Compound & Functional & Remark & Q ∥ [001] (incl. any defect formation) [eV] & Activation energy difference relative to bulk diffusion, along the easiest direction [eV] & Effective boundary activation energy with segregation, Q$_{gb}$ + E$_{seg}$, minus the bulk activation energy (lowest-Q direction) [eV] \\
\hline
Zn migration along the Σ5 (210)[001] symmetric tilt grain boundary in fcc Cu & RPBE & the same calculation in r2SCAN missed its lab check; may depend on the cell's width & 0.70 & -0.94 & -1.09 \\